{"formula": "GaSe (0001) (P6_3/mmc)/CdS (11-20) (P6_3mc) heterojunction", "xc": "r2SCAN+rVV10 with HSE06 band edges", "valence band offset Ev(GaSe) − Ev(CdS) [eV]": 0.932, "conduction band offset Ec(GaSe) − Ec(CdS) [eV]": 0.535}
{"formula": "P2/c InTaO4(010) on I41/a BaMoO4(101)", "xc": "r2SCAN+rVV10 with HSE06 band edges", "valence band offset Ev(InTaO4) − Ev(BaMoO4) [eV]": 0.0705, "conduction band offset Ec(InTaO4) − Ec(BaMoO4) [eV]": -0.0953}
{"formula": "P63mc PbI2(0001) [4H polytype] on P63/mmc MoSe2(0001)", "xc": "r2SCAN+rVV10 with HSE06 band edges", "valence band offset Ev(PbI2) − Ev(MoSe2) [eV]": -1.10, "conduction band offset Ec(PbI2) − Ec(MoSe2) [eV]": -0.298}
{"formula": "PbS (100) (Fm-3m)/Ca4Sb2O (001) (I4/mmm) heterojunction", "xc": "r2SCAN+rVV10 with HSE06 band edges", "valence band offset Ev(PbS) − Ev(Ca4Sb2O) [eV]": -0.361, "conduction band offset Ec(PbS) − Ec(Ca4Sb2O) [eV]": -1.28}
{"formula": "Ag2GeS3 (010) (Cmc2_1)/BaZnO2 (10-10) (P3_121) heterojunction", "xc": "r2SCAN+rVV10 with HSE06 band edges", "valence band offset Ev(Ag2GeS3) − Ev(BaZnO2) [eV]": 0.440, "conduction band offset Ec(Ag2GeS3) − Ec(BaZnO2) [eV]": -1.92}
{"formula": "BaF2 (110) (Fm-3m)/MgO (100) (Fm-3m) heterojunction", "xc": "r2SCAN+rVV10 with HSE06 band edges", "valence band offset Ev(BaF2) − Ev(MgO) [eV]": -3.55, "conduction band offset Ec(BaF2) − Ec(MgO) [eV]": -1.41}
{"formula": "KH (100) (Fm-3m)/MgSe (100) (Fm-3m) heterojunction, lattice match 2", "xc": "r2SCAN+rVV10 with HSE06 band edges", "valence band offset Ev(KH) − Ev(MgSe) [eV]": -0.00208, "conduction band offset Ec(KH) − Ec(MgSe) [eV]": 1.97}
{"formula": "ZnSe (100) (F-43m)/BaSnO3 (100) (Pm-3m) heterojunction, lattice match 2", "xc": "r2SCAN+rVV10 with HSE06 band edges", "valence band offset Ev(ZnSe) − Ev(BaSnO3) [eV]": 0.848, "conduction band offset Ec(ZnSe) − Ec(BaSnO3) [eV]": 0.605}
{"formula": "RbHoO2 (10-14) (R-3m)/InBr (111) (Cmcm) heterojunction", "xc": "r2SCAN+rVV10 with HSE06 band edges", "remark": "4f levels left out", "valence band offset Ev(RbHoO2) − Ev(InBr) [eV]": -1.92, "conduction band offset Ec(RbHoO2) − Ec(InBr) [eV]": 1.84}
{"formula": "I4/mmm Ba4Sb2O(001) on Cm AlGa3N4(010) [wurtzite (11-20)]", "xc": "r2SCAN+rVV10 with HSE06 band edges", "valence band offset Ev(Ba4Sb2O) − Ev(AlGa3N4) [eV]": 2.57, "conduction band offset Ec(Ba4Sb2O) − Ec(AlGa3N4) [eV]": -0.207}
{"formula": "AlGa3N4 (010) (Cm) [wurtzite (11-20)]/Bi2MoO6 (120) (Pca2_1) heterojunction", "xc": "r2SCAN+rVV10 with HSE06 band edges", "valence band offset Ev(AlGa3N4) − Ev(Bi2MoO6) [eV]": 1.16, "conduction band offset Ec(AlGa3N4) − Ec(Bi2MoO6) [eV]": 1.85}
{"formula": "Pmc21 ScAlN2(100) [wurtzite (11-20)] on Pna21 ZnSiN2(120)", "xc": "r2SCAN+rVV10 with HSE06 band edges", "valence band offset Ev(ScAlN2) − Ev(ZnSiN2) [eV]": 1.96, "conduction band offset Ec(ScAlN2) − Ec(ZnSiN2) [eV]": 1.29}
{"formula": "RbTbSe2 (10-11) (R-3m)/BaAu2O4 (100) (I4_1/a) heterojunction", "xc": "r2SCAN+rVV10 with HSE06 band edges", "remark": "4f levels left out", "valence band offset Ev(RbTbSe2) − Ev(BaAu2O4) [eV]": 0.846, "conduction band offset Ec(RbTbSe2) − Ec(BaAu2O4) [eV]": 0.379}
{"formula": "TiPtSn (110) (F-43m)/YAlO3 (001) (Pnma) heterojunction", "xc": "r2SCAN+rVV10 with HSE06 band edges", "valence band offset Ev(TiPtSn) − Ev(YAlO3) [eV]": 3.76, "conduction band offset Ec(TiPtSn) − Ec(YAlO3) [eV]": -2.39}
{"formula": "NiBr2 (0001) (R-3m)/ZnO2H2 (010) (P2_12_12_1) heterojunction", "xc": "r2SCAN+rVV10 with HSE06 band edges", "valence band offset Ev(NiBr2) − Ev(ZnO2H2) [eV]": 0.517, "conduction band offset Ec(NiBr2) − Ec(ZnO2H2) [eV]": -1.12}
{"formula": "TcP3 (100) (Pnma)/AlGaN2 (010) (Pmc2_1) [wurtzite (10-10)] heterojunction", "xc": "r2SCAN+rVV10 with HSE06 band edges", "valence band offset Ev(TcP3) − Ev(AlGaN2) [eV]": 2.35, "conduction band offset Ec(TcP3) − Ec(AlGaN2) [eV]": -1.08}